First-principles data

Compound & Space group & System & Functional & Conduction band minimum below the vacuum level [eV] \\
\hline
As$_{2}$Ge$_{2}$Te$_{5}$(0001) & P$\bar{3}$m1 & top layer Te, then As, from the bulk band edges & HSE & 4.16 \\
CaP$_{4}$(10$\bar{2}$) & P2$_{1}$/c & top layer P, then P and Ca, from the bulk band edges & r²SCAN & 3.64 \\
VOF3 & P21/c & (010) surface, ending in O over F and F, from the bulk band edges & r²SCAN+rVV10 & 6.39 \\
BCoF$_{5}$(001) & C2/c & top layer a half-occupied layer of Co, then F, from the bulk band edges & HSE & 3.53 \\
TaMoO4 & I41md & (100) surface, ending in O over TaMoO2, from the bulk band edges & r²SCAN+U & 4.67 \\
Cs3(HSeO4)(SeO4) & P21/m & (101) surface, ending in 2 O (out of SeO2) over Cs, Se (out of SeO2) and O, from the bulk band edges & HSE & 2.05 \\
InSiS3 & P-31m & (2-1-15) surface, ending in 3 S (out of In2S6) over Si, In2S3 (out of In2S6) and Si, from the bulk band edges & HSE & 4.54 \\
Ba3GeO5 & I4/mcm & (100) surface, ending in Ba over 2 O, from the bulk band edges & r²SCAN & -1.62 \\
CuOScSe(102) & P4/nmm & top layer CuO, then Se, from the bulk band edges & r²SCAN & 3.30 \\
Ga$_{2}$O$_{4}$Sr(100) & P2$_{1}$/c & top layer O, then O and Ga, from the bulk band edges & r²SCAN & 3.26 \\
AgBaSb(10$\bar{1}$1) & P6$_{3}$/mmc & top layer a half-occupied layer of Ba, then Ag, from the bulk band edges & r²SCAN+rVV10 & 2.18 \\
Ge$_{2}$MgSr$_{3}$(121) & Ibam & top layer Sr, then Sr and SrMg, from the bulk band edges & HSE & 1.60 \\
Ca$_{2}$O$_{4}$Si(010) & P2$_{1}$/c & top layer Ca, then O, O, Ca and O, from the bulk band edges & HSE & -0.70 \\
ordered CaTe$_{0.2}$Se$_{0.8}$(110) & I4/m & top layer CaTe, then CaSe, from the bulk band edges & r²SCAN+rVV10 & 3.11 \\
BaCuLaS$_{3}$(001) & Pnma & top layer Ba, then S, from the bulk band edges & HSE & 1.84 \\
Hg$_{2}$MgS$_{3}$(010) & Cmc2$_{1}$ & top layer S, then MgHg$_{2}$S$_{2}$, from the bulk band edges & HSE & 4.85 \\
Ca$_{2}$O$_{8}$SrV$_{2}$(01$\bar{1}$2) & R$\bar{3}$ & top layer O, then Ca, from the bulk band edges & r²SCAN & 2.80 \\
Au$_{3}$F$_{8}$(010) & P2$_{1}$/c & top layer F, then Au, from the bulk band edges & r²SCAN+rVV10 & 7.25 \\
Al$_{5}$N$_{3}$O$_{3}$(010) & Pmm2 & top layer AlN, then AlN and O, from the bulk band edges & r²SCAN & 1.95 \\
C10H8CoN8O2 & P-1 & (100) surface, ending in N over N and 2 C, from the bulk band edges & HSE & 4.44 \\
karrooite (MgTi2O5) & Cmcm & (001) surface, ending in MgO over O, from the bulk band edges & HSE & 1.82 \\
PbTi2O5 & Pmmn & (010) surface, ending in O over Ti, O and PbO, from the bulk band edges & HSE & 2.93 \\
MgNb$_{3}$O$_{8}$(40$\bar{1}$) & Cm & top layer 1.5 O (out of 2 O), then Nb, from the bulk band edges & HSE & 3.55 \\
Cs$_{4}$O$_{4}$Pb(001) & P2$_{1}$/c & top layer 2 Cs, then O, from the bulk band edges & HSE & 0.38 \\